When the reaction N-H* + ZrCl4 → N-ZrCl3* + HCl (first ligand exchange) on β-Si3N4 (0001) surface with NH2 and NH densities of 6.0 and 6.0 nm⁻², respectively (cell cross-section 1.50 nm² parallel to the surface) is calculated with r2SCAN+rVV10 (remark: not checked against measurements), the reaction energy from separated reactants to separated products is -0.22 eV, the reaction energy from separated reactants to separated products, best site found is -0.76 eV, the energy change from separated reactants to products still adsorbed on the surface is -0.66 eV and the E_des (product) is 0.45 eV.